DFT results

r²SCAN predicts that Y₂W₂C₃ (C2/m) has a minimum tungsten–carbon bond distance d_min of 2.05 Å and a minimum yttrium–carbon bond distance d_min of 2.45 Å.
r²SCAN gives ordered Sr₁.₅Ca₀.₅PaN₃ (C2/m) a minimum protactinium–nitrogen bond distance d_min of 2.16 Å, a minimum calcium–nitrogen bond distance d_min of 2.54 Å and a minimum strontium–nitrogen bond distance d_min of 2.61 Å.
r2SCAN+rVV10 predicts that La2AuTe (R-3m) has a minimum lanthanum–gold bond distance d_min of 3.09 Å and a minimum lanthanum–tellurium bond distance d_min of 3.28 Å.
r2SCAN+rVV10 gives Cs₂NbCl₅F (I4mm) a minimum niobium–fluorine bond distance d_min of 1.90 Å, a minimum niobium–chlorine bond distance d_min of 2.40 Å and a minimum cesium–chlorine bond distance d_min of 3.57 Å.
r²SCAN gives SrCa2Zn (P4mm) a minimum calcium–zinc bond distance d_min of 3.18 Å, a minimum strontium–zinc bond distance d_min of 3.37 Å and a nearest-neighbour spacing d(Ca–Ca) of 3.85 Å.
r²SCAN gives RbSb(AsO₄)₂ (P3̄) a minimum arsenic–oxygen bond distance d_min of 1.63 Å, a minimum antimony–oxygen bond distance d_min of 1.97 Å and a minimum rubidium–oxygen bond distance d_min of 3.07 Å.
r²SCAN predicts that ordered Cs₀.₅Rb₀.₅ClF (I4mm) has a nearest-neighbour spacing d(Cl–Cl) of 2.10 Å, a minimum chlorine–fluorine bond distance d_min of 2.27 Å, a minimum rubidium–fluorine bond distance d_min of 2.71 Å and a minimum cesium–fluorine bond distance d_min of 2.95 Å.
r²SCAN gives K₃TlSc₂O₆ (C2/m) a minimum scandium–oxygen bond distance d_min of 2.16 Å, a minimum thallium–oxygen bond distance d_min of 2.31 Å and a minimum potassium–oxygen bond distance d_min of 2.63 Å.
r2SCAN+rVV10 gives RbCuMgS₂ (Cmme) a minimum copper–sulfur bond distance d_min of 2.14 Å, a minimum magnesium–sulfur bond distance d_min of 2.46 Å and a minimum rubidium–sulfur bond distance d_min of 3.39 Å.
r²SCAN gives CaYAu₄Zn₂ (P4/mmm) a minimum gold–zinc bond distance d_min of 2.93 Å, a minimum yttrium–gold bond distance d_min of 2.93 Å and a minimum calcium–gold bond distance d_min of 2.94 Å.
r²SCAN predicts that BaCaAgF7 (P21/c) has a minimum silver–fluorine bond distance d_min of 2.06 Å, a minimum calcium–fluorine bond distance d_min of 2.20 Å and a minimum barium–fluorine bond distance d_min of 2.60 Å.
r²SCAN predicts that ErPt₃Al₅ (Pnma) has a minimum platinum–aluminum bond distance d_min of 2.47 Å and a minimum erbium–platinum bond distance d_min of 3.15 Å.
r2SCAN+rVV10 gives Rb₈Bi₂Se (Immm) a minimum rubidium–selenium bond distance d_min of 3.40 Å, a nearest-neighbour spacing d(Rb–Rb) of 3.66 Å and a minimum rubidium–bismuth bond distance d_min of 3.78 Å.
r2SCAN+rVV10 predicts that RbIO₂Cl₂ (Cmcm) has a minimum iodine–oxygen bond distance d_min of 1.79 Å, a minimum iodine–chlorine bond distance d_min of 2.55 Å and a minimum rubidium–oxygen bond distance d_min of 2.77 Å.
r²SCAN predicts that Pd₄CuSb (C2/m) has a minimum palladium–copper bond distance d_min of 2.71 Å, a nearest-neighbour spacing d(Pd–Pd) of 2.75 Å and a minimum palladium–antimony bond distance d_min of 2.75 Å.
r²SCAN gives Li₂TbSbS₄ (P2/m) a minimum lithium–sulfur bond distance d_min of 2.72 Å, a minimum antimony–sulfur bond distance d_min of 2.74 Å and a minimum terbium–sulfur bond distance d_min of 2.74 Å.
r²SCAN gives LaNi₂In (Pmma) a nearest-neighbour spacing d(Ni–Ni) of 2.55 Å, a minimum nickel–indium bond distance d_min of 2.63 Å and a minimum lanthanum–nickel bond distance d_min of 2.70 Å.
r²SCAN predicts that Mg7Au2Ga (P3m1) has a minimum magnesium–gold bond distance d_min of 2.66 Å, a minimum magnesium–gallium bond distance d_min of 2.74 Å and a nearest-neighbour spacing d(Mg–Mg) of 2.91 Å.
r2SCAN+rVV10 gives Ce3EuO4Br4 (P4mm) a minimum cerium–oxygen bond distance d_min of 2.28 Å, a minimum europium–oxygen bond distance d_min of 2.39 Å, a minimum cerium–bromine bond distance d_min of 3.21 Å and a minimum europium–bromine bond distance d_min of 3.21 Å.
r²SCAN predicts that Zr₂Ni₂Bi (P4/mbm) has a nearest-neighbour spacing d(Ni–Ni) of 2.42 Å, a minimum zirconium–nickel bond distance d_min of 2.73 Å and a minimum nickel–bismuth bond distance d_min of 2.76 Å.
r2SCAN+rVV10 predicts that SnBi2Se (P21/m) has a minimum tin–selenium bond distance d_min of 2.73 Å and a nearest-neighbour spacing d(Bi–Bi) of 3.04 Å.
r²SCAN predicts that NiSb2 (Pnnm) has a minimum nickel–antimony bond distance d_min of 2.54 Å.
r²SCAN gives NbPtAu (Cmcm) a minimum niobium–platinum bond distance d_min of 2.77 Å and a nearest-neighbour spacing d(Au–Au) of 2.81 Å.
r²SCAN predicts that La₂NiRh₃As₄ (P4̄m2) has a minimum rhodium–arsenic bond distance d_min of 2.45 Å, a minimum nickel–arsenic bond distance d_min of 2.50 Å and a minimum lanthanum–arsenic bond distance d_min of 3.26 Å.
r²SCAN gives Sc₄OsHg₃ (P4/mmm) a minimum scandium–osmium bond distance d_min of 2.79 Å and a minimum scandium–mercury bond distance d_min of 3.02 Å.
r2SCAN+rVV10 gives Sr₂CaInO (P4/mmm) a minimum calcium–oxygen bond distance d_min of 2.34 Å, a minimum strontium–oxygen bond distance d_min of 2.64 Å and a minimum strontium–indium bond distance d_min of 3.53 Å.
r²SCAN predicts that Hf₂Au (I4/mmm) has a minimum hafnium–gold bond distance d_min of 2.97 Å.
r²SCAN predicts that Sc₃Ag₄ (I4/mmm) has a minimum scandium–silver bond distance d_min of 2.89 Å.
r²SCAN predicts that WAlP (I4mm) has a minimum tungsten–phosphorus bond distance d_min of 2.52 Å and a minimum tungsten–aluminum bond distance d_min of 2.60 Å.
r2SCAN+rVV10 predicts that ordered GeSe₁.₅S₀.₅ (Cm) has a minimum germanium–sulfur bond distance d_min of 2.24 Å and a minimum germanium–selenium bond distance d_min of 2.36 Å.
r²SCAN gives Gd₃Lu₅O₁₂ (P1) a minimum lutetium–oxygen bond distance d_min of 2.19 Å and a minimum gadolinium–oxygen bond distance d_min of 2.25 Å.
r2SCAN+U predicts that SrV3(BO3)4 (P1) has a minimum boron–oxygen bond distance d_min of 1.34 Å, a minimum vanadium–oxygen bond distance d_min of 1.87 Å and a minimum strontium–oxygen bond distance d_min of 2.48 Å.